Ba2SrLa3Ca6 in I4mm / CHGNet 0.3.0 (machine-learned potential) / lowest optical phonon at the zone centre (negative if imaginary) 33.73 cm⁻¹
cubic SrAg4In in F-43m, no. 216 / PET-OMat-S (machine-learned potential) / shear modulus (Hill average) 20.24 GPa / Young's modulus (Hill average) 54.04 GPa / elastic constant C11 74.80 GPa / elastic constant C12 44.38 GPa / elastic constant C44 24.52 GPa / Poisson's ratio (Hill average) 0.335
rhombohedral Zn6SeTe5 in R3, no. 146 / HSE06 / computed smallest direct gap 2.042 eV / hole mass (harmonic mean over directions) 0.298 m_e
monoclinic Rb2AuLiSe2 in C2/m, no. 12 / PET-OMAD-S (machine-learned potential) / energy of formation -0.9 eV per atom